{"compound": "dissociative attachment process e + HfCl2(OH)2 → Cl + HfCl(OH)2⁻ in the gas phase", "method": "B2GP-PLYP-D3(BJ)//ωB97X-D3(BJ)", "remark": "not checked against measurements", "thermochemical reaction threshold ΔE(0 K) [eV]": 4.57}
{"compound": "indium gallium zinc oxide (InGaZnO4)", "space_group": "P2/m, #10", "system": "V_Ga-V_O, Ga and Zn ordered in rows, charge 0, spin 1/2, on the O site with 2 Ga and 2 Zn at a mean 1.99 Å, about C1 symmetry, nucleus: Zn with 4 O at 1.91 to 2.00 Å, 2.34 Å from the atom with the most spin", "method": "r²SCAN on HSE06 geometries", "CQ(⁶⁷Zn) [MHz]": -14.8, "local spin population from Voronoi analysis [electrons]": 0.031}
{"compound": "substitutional yttrium at the Hf site in the 180° polarization domain wall lying on (110) in Pca2_1 Hf0.5Zr0.5O2", "system": "with the tetragonal pattern reversed and the polar layers in register, cations ordered in planes that alternate along c, charge -1, defect at (0, 0, 0) of the non-polar parent's cell, one defect per 74 Å² of wall", "method": "r²SCAN+rVV10", "remark": "not checked against measurements; uncorrected for its images' field, which can attract the wall", "trapping energy of the defect at the domain wall, positive if attractive [eV]": 0.044, "absolute value of the defect energy difference between the two domains [eV]": 0.001}
{"compound": "Al2O3 in non-crystalline form", "system": "reaction Al-O + H2O → Al-OH + H-O of one molecule with one Al-O bond, at one 1.83 Å bond picked for a low transition state and for a low product, with the attacked Al bonded to 5 O, and the leaving O to 3 Al at angles of 118° and 148° to the bond", "method": "r²SCAN+rVV10", "remark": "a learned potential made the glass; other bonds change too; includes a lasting rearrangement of the glass", "zero-point energy correction to the pre-reaction complex energy (relative to the free gas and the empty glass) [eV]": 0.13, "ZPE correction to the barrier measured from the separated reactants (free gas and empty glass) [eV]": 0.10, "ZPE correction to the reaction energy (from the gas-phase molecule and pristine glass) [eV]": 0.09}
{"compound": "dissociation of adsorbed CH2NH into CH2N* and H* on Si-terminated Mo5Si3(110)", "method": "optB88-vdW//rev-vdW-DF2", "remark": "not checked against measurements", "reaction energy E_rxn, non-interacting separate adsorbates [eV]": -0.07}
{"compound": "clean (100)-oriented TiN surface", "system": "reaction [C6H6N]* + RuCp2 → C5H5* + [C6H6N]Ru(C5H5) (RuCp2 = bis(cyclopentadienyl)ruthenium) at a full inhibitor layer of aniline (bound by aniline → C6H6N* + ½ H2; 4.5 per nm²), 1.78 nm² cell", "method": "rev-vdW-DF2//r²SCAN+rVV10", "remark": "not checked against measurements; from a constrained structure, not a true saddle", "ΔE‡ relative to the separated reactants [eV]": 4.63}
{"compound": "clean Pt(111)", "system": "HfCl4 adsorbed, 1.07 nm² cell", "method": "transition-state theory on r²SCAN+rVV10", "remark": "its electronic state is in doubt", "Arrhenius activation energy of molecular desorption at 250 °C [eV]": 1.90, "log10 of the attempt frequency for molecular desorption in s⁻¹ at 250 °C": 17.1, "150 °C rate constant for desorption as the intact molecule, as log10(k/s⁻¹)": -5.6, "250 °C rate constant for desorption as the intact molecule, as log10(k/s⁻¹)": -1.2, "350 °C rate constant for desorption as the intact molecule, as log10(k/s⁻¹)": 1.7, "450 °C rate constant for desorption as the intact molecule, as log10(k/s⁻¹)": 3.8}
{"compound": "vapor-phase ligand metathesis of RhCl3 with BH3 giving RhHCl2 and BH2Cl", "method": "PBE0-D3(BJ)//ωB97X-D3(BJ)", "remark": "not checked against measurements; a ground state's spin is unsure; part of the path wasn't followed, so the barrier may be higher", "transition-state enthalpy at 298 K (relative to the separated reactants, triplet path) [kJ/mol]": -87.7}